Simulation summary

hexagonal Na3As in P6_3/mmc | HSE06 with spin–orbit coupling | undoped Seebeck coefficient (600 K): -483 μV/K | undoped Seebeck coefficient (900 K): -316 μV/K
tetragonal CuHg2AlSe4 in I-4 | HSE06 with spin–orbit coupling | undoped Seebeck coefficient (600 K): -521 μV/K | undoped Seebeck coefficient (900 K): -336 μV/K
tetragonal Zr2TiPd4Sb4 in I-42m | HSE06 with spin–orbit coupling | undoped Seebeck coefficient (a, 600 K): 212 μV/K | undoped Seebeck coefficient (a, 900 K): 100 μV/K | undoped Seebeck coefficient (c, 600 K): -711 μV/K | undoped Seebeck coefficient (c, 900 K): -383 μV/K
In3VO7 in Cmcm | r2SCAN with spin–orbit coupling | undoped Seebeck coefficient (900 K): -397 μV/K
hexagonal CaGa2P2 in P6_3/mmc | HSE06 with spin–orbit coupling | undoped Seebeck coefficient (600 K): 64 μV/K | undoped Seebeck coefficient (900 K): 10 μV/K
orthorhombic HfP2 in Pnma | HSE06 with spin–orbit coupling | undoped Seebeck coefficient (c, 300 K): -4 μV/K | undoped Seebeck coefficient (c, 600 K): -3 μV/K | undoped Seebeck coefficient (c, 900 K): -1 μV/K
Ag2HgSiTe4 in I-42m | HSE06 with spin–orbit coupling | undoped Seebeck coefficient (a, 300 K): -592 μV/K | undoped Seebeck coefficient (a, 600 K): -329 μV/K | undoped Seebeck coefficient (a, 900 K): -252 μV/K | undoped Seebeck coefficient (c, 300 K): -549 μV/K | undoped Seebeck coefficient (c, 600 K): -239 μV/K | undoped Seebeck coefficient (c, 900 K): -133 μV/K
SrSnTa2O7 in I-4m2 | r2SCAN with spin–orbit coupling (remark: The undoped crystal's own electrons and holes change the coefficient by 10 μV/K or more up to 10¹⁸ per cm³ at 600 K and up to 10¹⁹ at 900 K, and the second set's often at heavier doping and lower temperature too. Those values, of which some even have their sign reversed, hang on the gap, and on giving electrons and holes the same relaxation time. r2SCAN usually makes a gap too narrow. HSE06 gives these bands a gap of 1.33 eV) | undoped Seebeck coefficient (a, 600 K): -305 μV/K | undoped Seebeck coefficient (a, 900 K): -228 μV/K | undoped Seebeck coefficient (c, 600 K): -334 μV/K | undoped Seebeck coefficient (c, 900 K): -70 μV/K
tetragonal Ag2HgGeTe4 in I-4 | r2SCAN with spin–orbit coupling (remark: The undoped crystal's own electrons and holes change the coefficient by 10 μV/K or more up to 10¹⁹ per cm³ at 300 K, up to 10¹⁹ at 600 K and up to 10²⁰ at 900 K, and the second set's often at heavier doping and lower temperature too. Those values, of which some even have their sign reversed, hang on the gap, and on giving electrons and holes the same relaxation time. r2SCAN usually makes a gap too narrow. HSE06 gives these bands a gap of 0.33 eV) | undoped Seebeck coefficient (300 K): -67 μV/K | undoped Seebeck coefficient (600 K): -69 μV/K | undoped Seebeck coefficient (900 K): -48 μV/K
tetragonal MgGaN in P4/nmm | r2SCAN with spin–orbit coupling (remark: The undoped crystal's own electrons and holes change the coefficient by 10 μV/K or more up to 10²¹ per cm³ at 300 K, up to 10²¹ at 600 K and up to 10²¹ at 900 K, and the second set's often at heavier doping and lower temperature too. Those values, of which some even have their sign reversed, hang on the overlap, and on giving electrons and holes the same relaxation time. r2SCAN can close a real gap) | undoped Seebeck coefficient (a, 300 K): -1 μV/K | undoped Seebeck coefficient (a, 600 K): -4 μV/K | undoped Seebeck coefficient (a, 900 K): -6 μV/K | undoped Seebeck coefficient (c, 300 K): 3 μV/K | undoped Seebeck coefficient (c, 600 K): 5 μV/K | undoped Seebeck coefficient (c, 900 K): 7 μV/K
tetragonal ZnAl2Te4 in I-4 | r2SCAN with spin–orbit coupling | undoped Seebeck coefficient (900 K): -321 μV/K
monoclinic Ag2CdSiTeS3 in Cm | HSE06 with spin–orbit coupling | undoped Seebeck coefficient (900 K): -509 μV/K
trigonal Mg3Cu2Zn2P4 in P-3m1 | HSE06 with spin–orbit coupling | undoped Seebeck coefficient (300 K): -6 μV/K | undoped Seebeck coefficient (600 K): -4 μV/K | undoped Seebeck coefficient (900 K): -7 μV/K
monoclinic ScNbS4 in C2/m | HSE06 with spin–orbit coupling | undoped Seebeck coefficient (best conducting, 300 K): -567 μV/K | undoped Seebeck coefficient (best conducting, 600 K): -332 μV/K | undoped Seebeck coefficient (best conducting, 900 K): -248 μV/K | undoped Seebeck coefficient (second, 300 K): 427 μV/K | undoped Seebeck coefficient (second, 600 K): 297 μV/K | undoped Seebeck coefficient (second, 900 K): 254 μV/K
monoclinic Sr6Se5 in C2/m | HSE06 with spin–orbit coupling | undoped Seebeck coefficient (600 K): -497 μV/K | undoped Seebeck coefficient (900 K): -364 μV/K
hexagonal Li3As in P6_3/mmc | r2SCAN with spin–orbit coupling (remark: The undoped crystal's own electrons and holes change the coefficient by 10 μV/K or more up to 10¹⁸ per cm³ at 900 K, and the second set's often at heavier doping and lower temperature too. Those values hang on the gap, and on giving electrons and holes the same relaxation time. r2SCAN usually makes a gap too narrow. HSE06 gives these bands a gap of 1.08 eV) | undoped Seebeck coefficient (600 K): -428 μV/K | undoped Seebeck coefficient (900 K): -302 μV/K